non-crystalline InGaZnO₄, O atom (bonded to 1 Ga and 2 Zn; 1.85 Å from the defect) at interstitial H (charge +1; as a hydroxyl; nearest metals Ga at 2.3 Å, Ga at 2.4 Å, Zn at 2.6 Å, Zn at 2.6 Å and Ga at 2.9 Å)
functional: DFT-r2SCAN
remark: not checked against measurements; a learned potential made the glass; without the cell's charged background, about 0.2 eV higher per unit of positive charge; with the core hole its sign may differ
initial-state chemical shift of the O 1s binding energy from its mean in the defect-free film: -0.49 eV
initial-state O 1s core-level binding energy shift relative to the same atom in the defect-free structure: 0.08 eV